Calculated properties

Pb4SSeTe2 in Pm | rVV10 | hole mass (harmonic mean over directions) 0.167 m_e
SrSnO2 in P2_1/m | DFT (r2SCAN) | hole mass (harmonic mean over directions) 3.077 m_e
ordered Ge2.5Si0.5N4 in I-4, -1.2% biaxial strain in the (001) plane | DFT (LDA) (remark: doubtful) | hole mass (harmonic mean over directions) 1.408 m_e
NaZnHCl2 in Pmmm, at 20 GPa | DFT (PBE) | hole mass (harmonic mean over directions) 0.900 m_e